{"formula": "SnSiGe2", "sg": "R3m, no. 160", "case": "+2.4% [0001] uniaxial strain, lateral dimensions fixed", "xc": "r2SCAN", "density of states within about 0.2 eV of the Fermi energy [states/eV per atom]": 0.038}
{"formula": "TaMoSe4", "sg": "P-6m2", "case": "+1% biaxial strain in the (0001) plane", "xc": "r2SCAN", "density of states within about 0.2 eV of the Fermi energy [states/eV per atom]": 0.405}
{"formula": "Mg-Hf-Zr compound MgHfZr2", "sg": "Pmm2, no. 25", "case": "at a pressure of 8 GPa", "xc": "PBE", "density of states within about 0.2 eV of the Fermi energy [states/eV per atom]": 1.034, "average Fermi velocity [10⁵ m/s]": 2.212}
{"formula": "bismuth chromium oxide (BiCrO3)", "sg": "P4mm, no. 99", "xc": "PBEsol", "remark": "not the ground state; doubtful", "density of states within about 0.2 eV of the Fermi energy [states/eV per atom]": 0.079, "spin polarisation near the Fermi level [%]": 81.17}
{"formula": "Ca2FeNbO6", "sg": "Pmm2", "xc": "WC", "density of states within about 0.2 eV of the Fermi energy [states/eV per atom]": 0.241, "spin polarisation near the Fermi level [%]": -48.36, "maximum local spin moment [μB]": 3.192}
{"formula": "lanthanum vanadium molybdenum nitride (La2VMoN4)", "sg": "P-6m2, no. 187", "xc": "rSCAN", "density of states within about 0.2 eV of the Fermi energy [states/eV per atom]": 0.382}
{"formula": "rhombohedral Sb", "sg": "R-3m, no. 166", "case": "-1% (0001) biaxial strain", "xc": "PBE", "remark": "doubtful", "density of states within about 0.2 eV of the Fermi energy [states/eV per atom]": 0.087}
{"formula": "WCrCN", "sg": "I-4m2, no. 119", "case": "at a pressure of 6 GPa", "xc": "r2SCAN", "density of states within about 0.2 eV of the Fermi energy [states/eV per atom]": 0.476, "spin polarisation near the Fermi level [%]": 14.33, "maximum local spin moment [μB]": 2.616}
{"formula": "δ-AuSn", "case": "+2% (10-10) biaxial strain", "xc": "PBE", "density of states within about 0.2 eV of the Fermi energy [states/eV per atom]": 0.334, "average Fermi velocity [10⁵ m/s]": 11.10}
{"formula": "sodium nickel arsenide (Na2NiAs2)", "sg": "Cmcm, no. 63", "xc": "PBE", "density of states within about 0.2 eV of the Fermi energy [states/eV per atom]": 0.221}
{"formula": "HfZrCN", "sg": "R3m, no. 160", "case": "+2% (0001) biaxial strain", "xc": "PW91", "density of states within about 0.2 eV of the Fermi energy [states/eV per atom]": 0.249, "average Fermi velocity [10⁵ m/s]": 8.210}
{"formula": "AuInNI", "sg": "R3m", "xc": "LDA", "density of states within about 0.2 eV of the Fermi energy [states/eV per atom]": 0.361, "average Fermi velocity [10⁵ m/s]": 2.967}
{"formula": "VPtTe4", "sg": "C2/m", "case": "-0.75% uniaxial strain along [001]", "xc": "LDA", "density of states within about 0.2 eV of the Fermi energy [states/eV per atom]": 0.610, "spin polarisation near the Fermi level [%]": 44.62, "maximum local spin moment [μB]": 1.484}
{"formula": "tantalum chromium carbide (Ta2CrC3)", "sg": "P-3m1, no. 164", "xc": "r2SCAN", "density of states within about 0.2 eV of the Fermi energy [states/eV per atom]": 0.243, "spin polarisation near the Fermi level [%]": -17.23, "maximum local spin moment [μB]": 2.413}
{"formula": "yttrium silicide (YSi2)", "sg": "P6/mmm, no. 191", "case": "+3% (0001) biaxial strain", "xc": "PBEsol+SOC", "density of states within about 0.2 eV of the Fermi energy [states/eV per atom]": 0.568}
{"formula": "Co-Fe compound CoFe", "sg": "Cmmm, no. 65", "case": "at a pressure of 4 GPa", "xc": "PBEsol", "density of states within about 0.2 eV of the Fermi energy [states/eV per atom]": 0.930, "average Fermi velocity [10⁵ m/s]": 3.548, "spin polarisation near the Fermi level [%]": -60.07, "maximum local spin moment [μB]": 2.491, "lab value": "Fe0.5Co0.5 (alloy) at ambient pressure: ordered moment = 2.9 μB (for Fe, neutron diffraction)"}